Calculated properties

[GGA-PBEsol] GeCrTe3, 2D sheet: electron affinity (EA) = 4.68 eV